Computed values

compound; case; theory; remark; formation energy at the electrode's Fermi level (against fcc Al and hcp Ti) [eV]
Al on Ti's site in a stack of amorphous HfO2 between TiN(001) electrodes with 5.2 more O per nm²; interface 1, 0.9 Å from the electrode's outermost plane, site bonded to 5 N and 1 O, 8.6×10¹³ /cm²; DFT-HSE06; "one site in one model; the defect moves or rebonds away from this site; includes another atom's leaving its site; includes a wider rearrangement of the stack; a hybrid's energy for a metal is a doubtful reference; not checked against measurements"; 0.81